Simulation summary

At the revPBE level, the (112̄0) face of silicon carbide (No. 194) (4.3-Å-thick slab) shows a WF of 5.36 eV. In experiments on SiC (phase not stated), the work function is 3.5 eV (effective Richardson value, thermionic emission).